Calculations on Ir self-diffusion along the Σ5 (001) twist grain boundary in fcc Ir with RPBE (remark: the same calculation in r2SCAN missed its lab check; may depend on the cell's width) yield an Ir self-interstitial migration energy along [310] of 0.78 eV and an Ir self-interstitial migration energy along [-130] of 0.78 eV.